Q: What does r2SCAN+U give for MoWO4 (Cmmm)?
A: The W-site μ_spin magnitude (incl. SOC) is 0.54 μ_B, the Mo-site μ_spin magnitude (incl. SOC) is 1.74 μ_B and the total spin moment M_spin with spin–orbit coupling (SOC) is 3.98 μB per formula unit.

Q: What does r²SCAN give for CuAu-type PtNi?
A: The Ni-site μ_spin magnitude (incl. SOC) is 0.93 μ_B, the Pt-site μ_spin magnitude (incl. SOC) is 0.38 μ_B and the total spin moment M_spin with spin–orbit coupling (SOC) is 1.23 μB per formula unit.

Q: What does r²SCAN give for IrCaBa2O6 (Fm-3m)?
A: The Ir-site μ_spin magnitude (incl. SOC) is 1.08 μ_B and the O-site μ_spin magnitude (incl. SOC) is 0.16 μ_B.

Q: What does r²SCAN give for WCuBa2O6 (I4/mmm)?
A: The Cu-site μ_spin magnitude (incl. SOC) is 0.68 μ_B.

Task: estimate the r2SCAN+U result for VSnO4 (I41md).
Answer: V-site μ_spin magnitude (incl. SOC) 0.84 μ_B

Q: What does r²SCAN give for Bi2NiTi6 (P-62m)?
A: The Ni-site μ_spin magnitude (incl. SOC) is 0.22 μ_B.

Task: estimate the r2SCAN+U result for Tl2CeBr5 (Pnma).
Answer: Ce-site μ_spin magnitude (incl. SOC) 0.99 μ_B and total spin moment M_spin with spin–orbit coupling (SOC) 0.99 μB per formula unit

Task: estimate the r2SCAN+U result for SnNiF6 (R-3).
Answer: Ni-site μ_spin magnitude (incl. SOC) 1.76 μ_B